{"compound": "CuAl", "space_group": "P4/mmm", "system": "-2.25% uniaxial strain along [110]", "method": "EAM (force field)", "remark": "doubtful: it relaxed to a cell whose proportions differ from the given one's by over 8%; without LO-TO splitting", "highest phonon wavenumber at q = 0 (without LO–TO splitting) [cm^-1]": 320}